DFT results

triclinic Ti10NbW3N14 (P1) by r²SCAN -> volume per atom 9.7 Å³ per atom
trigonal Hf3V7CrAl (P3m1) by r²SCAN (remark: the magnetic order is undecided) -> net magnetization 0.00 μ_B/atom
triclinic ScZr3N5 (P-1) by r²SCAN -> volume per atom 13.1 Å³ per atom
monoclinic ScNbSe4 (C2/m) by r2SCAN+rVV10 -> density ρ 5.44 g/cm³, energy relative to competing phases 111 meV atom⁻¹, cohesive energy 4.86 eV/atom, DOS at the Fermi level 0.33 per eV per atom
rhombohedral MgTaN2 (R-3m) by r²SCAN -> density ρ 9.34 g/cm³, energy relative to competing phases 95 meV atom⁻¹, cohesive energy 6.08 eV/atom, DOS at the Fermi level 0.25 per eV per atom
monoclinic Hf2NbO6 (P21/c) by r²SCAN (remark: the magnetic order is undecided) -> largest site-resolved magnetic moment 0.50 μ_B, Js 0.11 T, modulus of the electron spin polarization P(EF) 100 %, ferromagnetic stabilization energy relative to the lowest competing magnetic order 0.0 meV per magnetic atom
BaSnSb2S6 (C2/c) by r²SCAN -> formation energy from the elements -0.81 eV/atom
triclinic Sr2Ge3 (P-1) by r²SCAN -> volume per atom 28.4 Å³ per atom
hexagonal MoMn4Ru3 (P-6m2) by r²SCAN -> volume per atom 13.9 Å³ per atom
tetragonal Ni5N (I4/m), (001)-oriented surface, spin polarisation off by r²SCAN -> vacuum work function 4.94 eV
tetragonal CrTa2O7 (I-4m2), double counting: following, bands: r2scan, kelvin: 600 by r2SCAN+DMFT at 600 K -> magnetic-ion share of the DMFT DOS at the gap edge where that share is smaller (0 if gapless or if a wide band sets the gap) 0.00 %
triclinic Ca3Mg2Fe(CO3)6 (P-1) by r2SCAN+U -> modulus of rigidity (G) 42 GPa, Young's modulus of elasticity 111 GPa
triclinic ZnHfMoO6 (P-1) by r²SCAN -> energy relative to competing phases 34 meV atom⁻¹, cohesive energy 5.95 eV/atom
Tl5PbSi3 (P-3m1) by r²SCAN -> formation energy from the elements 0.04 eV/atom
monoclinic Sb3Te5 (C2/m) by r2SCAN+rVV10 (remark: without spin-orbit coupling) -> theoretical band gap 0.29 eV
orthorhombic Mn2Fe3 (Cmme), (130)-oriented surface by r²SCAN -> surface energy γ 2.28 J/m^2
trigonal titanium oxynitrate (P-3) by r2SCAN+rVV10 -> volume per atom 10.3 Å³ per atom
tetragonal CaMnAs (P4/nmm) by r²SCAN (remark: the magnetic order is undecided) -> largest site-resolved magnetic moment 3.97 μ_B, Js 0.75 T, modulus of the electron spin polarization P(EF) 98 %
orthorhombic NbCrP3 (Pmc21) by r2SCAN+rVV10 -> formation energy from the elements -0.58 eV/atom
Ti2GeO2 (P63/m) by r²SCAN -> volume per atom 12.9 Å³ per atom
orthorhombic BeNiAlO4 (Pnma) by r2SCAN+U -> volume per atom 8.3 Å³ per atom
FeNi2Ge3 (Pnma), (021) surface by GGA-PBEsol -> vacuum work function 4.64 eV
rhombohedral MnZn2As2 (R-3m) by r²SCAN -> bulk elastic modulus 72 GPa
trigonal Mn2CoSi3 (P3) by r²SCAN -> density ρ 6.16 g/cm³, energy relative to competing phases 35 meV atom⁻¹, cohesive energy 4.56 eV/atom, DOS at the Fermi level 0.36 per eV per atom